PBEsol run on Pt2CoMo (P4/mmm) finished: lattice constant a = 3.782 Å, lattice constant c = 3.865 Å, density = 16.37 g/cm³, mean distance to the nearest neighbour = 2.674 Å
r2SCAN+rVV10 run on BiAs2InSe2Te4 (Pm), -3% isotropic strain within the (001) plane finished: lattice constant a = 7.120 Å, lattice constant b = 3.971 Å, lattice constant c = 20.33 Å, density = 6.663 g/cm³, mean distance to the nearest neighbour = 2.759 Å, shortest distance from Bi to its first shell of neighbours = 2.799 Å